subsurface interstitial P under the stepped Ir(211) surface, 1.4 P atoms/nm², most stable site up to 2.15 Å deep / BEEF-vdW on rescaled rev-vdW-DF2 geometries (remark: the same calculation in rev-vdW-DF2 missed its lab check on pure metals; a host atom moved far off its site; metastable, as a structure with a displaced host atom lies lower) / E_abs = E(host + P) − E(host) − [E(PH₃, gas) − 3/2 E(H₂, gas)]: 0.01 eV / energy relative to the P adatom: 2.56 eV
interstitial S in the Nb(110) subsurface, 1.6 S/nm², most stable site at a depth of 2.15–4.3 Å / BEEF-vdW on rescaled rev-vdW-DF2 geometries (remark: the same calculation in rev-vdW-DF2 missed its lab check on pure metals) / energy of absorption of sulfur with respect to gaseous H₂S minus H₂ (negative when exothermic): -0.33 eV / energy relative to the S adatom: 2.88 eV
S incorporated interstitially just under the mixed Si–Ti termination of Ti₅Si₃(0001), 2.1 S atoms/nm², lowest-energy site within 2.15 Å below the surface / rev-vdW-DF2 (remark: this method missed its lab check on pure metals) / energy of absorption of sulfur with respect to gaseous H₂S minus H₂ (negative when exothermic): -3.05 eV / energy relative to the S adatom: 0.13 eV
subsurface interstitial P under the stepped Ru(10-15) surface, 1.0 P atoms/nm², most stable site 2.15 to 4.3 Å deep / r2SCAN+rVV10 on rescaled rev-vdW-DF2 geometries (remark: the same calculation in rev-vdW-DF2 missed its lab check on pure metals; metastable, as a structure with a displaced host atom lies over 1 eV lower) / E_abs = E(host + P) − E(host) − [E(PH₃, gas) − 3/2 E(H₂, gas)]: 3.43 eV / energy relative to the P adatom: 6.51 eV
subsurface interstitial B under the Al/Ru-terminated RuAl(110) surface, 1.3 B atoms/nm², most stable site 2.15 to 4.3 Å deep / BEEF-vdW on rescaled rev-vdW-DF2 geometries (remark: the same calculation in rev-vdW-DF2 missed its lab check on pure metals) / E_abs = E(host + B) − E(host) − [E(BH₃, gas) − 3/2 E(H₂, gas)]: -0.11 eV / energy relative to the B adatom: 0.92 eV
interstitially dissolved subsurface O in TiN(100), 1.4 O/nm², most stable site at a depth of 2.15–4.3 Å / r2SCAN+rVV10 on rescaled rev-vdW-DF2 geometries (remark: the same calculation in rev-vdW-DF2 missed its lab check on pure metals) / energy of absorption of oxygen with respect to gaseous H₂O minus H₂ (negative when exothermic): 3.99 eV / energy relative to the O adatom: 4.74 eV
interstitial S in the Rh(110) subsurface, 1.6 S atoms/nm², lowest-energy site within 2.15 Å below the surface / RPBE on rescaled rev-vdW-DF2 geometries (remark: the same calculation in rev-vdW-DF2 missed its lab check on pure metals; a host atom moved far off its site) / energy of absorption of sulfur with respect to gaseous H₂S minus H₂ (negative when exothermic): 1.30 eV / energy relative to the S adatom: 3.11 eV
subsurface interstitial S under the N-terminated ε-TaN(10-11) surface, 1.2 S atoms/nm², most stable site 2.15 to 4.3 Å deep / BEEF-vdW on rescaled rev-vdW-DF2 geometries (remark: the same calculation in rev-vdW-DF2 missed its lab check on pure metals) / energy of absorption of sulfur with respect to gaseous H₂S minus H₂ (negative when exothermic): 6.09 eV / energy relative to the S adatom: 9.03 eV
subsurface interstitial O under the Ti(0001) surface, 1.9 O atoms/nm², most stable site 2.15 to 4.3 Å deep / RPBE on rescaled rev-vdW-DF2 geometries (remark: the same calculation in rev-vdW-DF2 missed its lab check on pure metals; magnetic, but relaxed without spin) / energy of absorption of oxygen with respect to gaseous H₂O minus H₂ (negative when exothermic): -2.88 eV / energy relative to the O adatom: 0.41 eV
interstitial B beneath the mixed Si/Ti-terminated (131) surface of C54 TiSi₂, a < b < c setting, B coverage 1.4 nm⁻², lowest-energy site ≤ 2.15 Å deep / BEEF-vdW on rescaled rev-vdW-DF2 geometries (remark: the same calculation in rev-vdW-DF2 missed its lab check on pure metals) / E_abs = E(host + B) − E(host) − [E(BH₃, gas) − 3/2 E(H₂, gas)]: -0.98 eV / energy relative to the B adatom: -0.34 eV
O occupying an interstitial site under the Si-terminated (10-11) surface of hex-MoSi₂, 1.4 O/nm², most stable site at a depth of 2.15–4.3 Å / rev-vdW-DF2 (remark: this method missed its lab check on pure metals) / energy of absorption of oxygen with respect to gaseous H₂O minus H₂ (negative when exothermic): 2.16 eV / energy relative to the O adatom: 3.22 eV
subsurface interstitial H in the ferromagnetic Co(0001) slab, 2.1 H/nm², most stable site at a depth of 2.15–4.3 Å / rev-vdW-DF2 / dissociative absorption energy of gaseous H₂ per H atom (negative for exothermic uptake): 0.11 eV